{"formula": "dissociation of adsorbed TiCl into adsorbed Ti and Cl atoms on the Si-terminated (021) surface of C49-TiSi₂ (lattice constants a < c < b)", "xc": "optB88-vdW//rev-vdW-DF2", "remark": "the same calculation in rev-vdW-DF2 missed its lab check; the surface itself rearranges", "activation energy from the adsorbed reactant [eV]": 1.20}
{"formula": "bond scission of adsorbed SiHF₂ that gives SiHF* and F* on molybdenum (110)", "xc": "rev-vdW-DF2", "remark": "this method missed its lab check", "activation energy from the adsorbed reactant [eV]": 0.48}